We ran PBEsol ΔSCF on r²SCAN geometries on the complex formed by a H interstitial and Ga-site Zr (H_i–Zr_Ga) in beta-Ga2O3 (No. 12) (charge 0, on the Ga site with 6 O at 1.94 to 2.07 Å, atom: O with 3 Ga at 1.87 to 1.88 Å, 2.3 Å from the defect) (remark: such values missed their lab check) and found that its O 1s binding energy shift with respect to the corresponding site in the pristine bulk is -0.41 eV and its ΔE_B(O 1s) relative to the perfect-crystal O site average is -0.31 eV.
We ran PBEsol ΔSCF on HSE06 geometries on an O atom (bonded to 3 Al at 1.80 to 1.95 Å; 4.8 Å from the defect's centre; 4.0 Å into the amorphous Al2O3 from the interface at the C face (000-1) of 4H-SiC) at an O vacancy (charge -1; spin moment 1 μB; 1.8 Å into the amorphous Al2O3 from the interface at the C face (000-1) of 4H-SiC) in a stack of Al2O3 on 4H-SiC(0001) (remark: atoms' shifts narrowly missed their lab check; one small model of the interface; the mean of any spin-split line) and found that its O 1s CLS vs. the same atom with the defect absent is -0.17 eV.
We ran LAK ΔSCF on r²SCAN geometries on an O atom (neighbours Zn at 1.89 Å (which has 4 O), Zn at 1.95 Å (5 O), Zn at 2.05 Å (3 O), In at 2.11 Å (4 O); 2.52 Å from the defect) at an O vacancy holding one H (charge +1; as H on metal; the missing O was bonded to 2 In and 2 Zn; nearest metals Zn at 1.9 Å, In at 2.0 Å, Zn at 2.3 Å, In at 2.4 Å and Ga at 3.4 Å) in amorphous InGaZnO4 (cooled at 3 K/ps) (remark: not checked against measurements; a learned potential made the glass; without the cell's charged background, about 0.2 eV higher per unit of positive charge) and found that its O 1s core-level binding energy shift relative to the O average in the defect-free film is 0.12 eV.
We ran PBEsol ΔSCF on HSE06 geometries on an O atom (bonded to 3 In at 2.07 to 2.15 Å; 2.4 Å from the defect's centre; 2.6 Å into the amorphous InGaZn4O7 from the interface) at an O vacancy (charge 0; 1.4 Å into the amorphous InGaZn4O7 from the interface) in a stack of non-crystalline Al2O3 layer over a non-crystalline InGaZn4O7 underlayer (remark: atoms' shifts narrowly missed their lab check; one small model of the interface) and found that its O 1s CLS vs. the same atom with the defect absent is 0.13 eV, its initial-state component of the O 1s CLS vs. the same atom in the defect-free cell is 0.24 eV and its core-hole screening contribution to the O 1s shift with respect to the same atom in the absence of the defect is -0.11 eV.